The In_Hf-Y_Hf associate in baddeleyite-type hafnium(IV) oxide was studied in HSE06 hybrid DFT (remark: shallow levels aren't counted), where its lowest stable q equals -2 e.